1. amorphous InGaZnO4, 13 O atoms (those within 4 Å of the defect) at an O vacancy holding one H (charge +1; as H on metal; the missing O was bonded to 1 In, 1 Ga and 2 Zn; nearest metals Zn at 2.1 Å, Ga at 2.1 Å, In at 2.1 Å, Zn at 2.3 Å and Zn at 3.3 Å): r²SCAN (remark: not checked against measurements; a learned potential made the glass; without the cell's charged background, about 0.2 eV higher per unit of positive charge) average initial-state O 1s core-level binding energy shift relative to the same atoms in the defect-free structure 0.08 eV
2. amorphous indium gallium zinc oxide with an atomic ratio of In:Ga:Zn = 1:3:6, 12 O atoms (those within 4 Å of the defect) at an O vacancy (charge 0; the missing O was bonded to 1 In, 2 Ga and 1 Zn; nearest metals Ga at 1.7 Å, Ga at 1.7 Å, Zn at 1.8 Å, In at 2.7 Å and Ga at 3.2 Å): r²SCAN (remark: not checked against measurements; a learned potential made the glass) average initial-state O 1s core-level binding energy shift relative to the same atoms in the defect-free structure 0.04 eV
3. amorphous indium gallium zinc oxide with an atomic ratio of In:Ga:Zn = 4:1:1, 19 O atoms (those within 4 Å of the defect) at an O vacancy holding one H (charge -1; as H on metal; the missing O was bonded to 3 In and 1 Zn; nearest metals Ga at 1.7 Å, In at 1.7 Å, In at 2.5 Å, In at 2.9 Å and Zn at 3.2 Å): r²SCAN (remark: not checked against measurements; a learned potential made the glass; metals trap two of the electrons, and in HSE06 such forms are almost never as stable as charge +1; without the cell's charged background, about 0.2 eV higher per unit of positive charge) average initial-state O 1s core-level binding energy shift relative to the same atoms in the defect-free structure -0.06 eV
4. amorphous indium gallium zinc oxide with an atomic ratio of In:Ga:Zn = 2:3:1, 13 O atoms (those within 4 Å of the defect) at interstitial H (charge -1; as H on metal; nearest metals In at 1.8 Å, In at 2.1 Å, Ga at 2.9 Å, In at 3.0 Å and Ga at 3.4 Å): r²SCAN (remark: not checked against measurements; a learned potential made the glass; usually not the lowest form at this charge; without the cell's charged background, about 0.2 eV higher per unit of positive charge) average initial-state O 1s core-level binding energy shift relative to the same atoms in the defect-free structure -0.25 eV